Computed values

According to DFT-r2SCAN, a Ga atom (bonded to 5 O; to 4 O without the defect; 3.21 Å from the defect) at an O vacancy holding two H (charge +2; as one H on metal and a hydroxyl; the missing O was bonded to 1 In, 1 Ga and 1 Zn; nearest metals Zn at 1.9 Å, In at 2.1 Å, Ga at 2.7 Å, Zn at 3.4 Å and Zn at 3.4 Å) in low-density amorphous structure of InGaZnO$_{4}$ at 5.53 grams per cubic centimetre (remark: not checked against measurements; a learned potential made the glass; without the cell's charged background, about 0.2 eV higher per unit of positive charge; with the core hole its sign may differ) has a Ga 1s XPS binding energy shift (initial-state approximation) referenced to the mean of all Ga sites in the defect-free film of 0.46 eV and a Ga 1s binding energy shift in the initial-state approximation, relative to the same atom without the defect of 0.48 eV.